Simulation summary

We ran PET-MAD-S 1.6 (machine-learned potential) on SrAuIn2Ge (I4mm) (remark: without LO-TO splitting) and found that its maximum zone-center phonon frequency (no LO-TO splitting) is 207 cm⁻¹.

We ran GGA-PBEsol on NaAgS (P4/nmm) and found that its formation energy per atom is -0.60 eV/atom.

We ran rev-vdW-DF2 on AlCuMg (I4mm) and found that its formation energy per atom is -0.10 eV/atom.

When La2SrS2F4 (I4/mmm) (biaxial ε∥ = -0.5%, (001) plane) is calculated with GGA-PBEsol, the energy relative to the unstrained structure is 0.428 meV atom⁻¹ and the mean in-plane stress (negative in compression) is -0.785 GPa.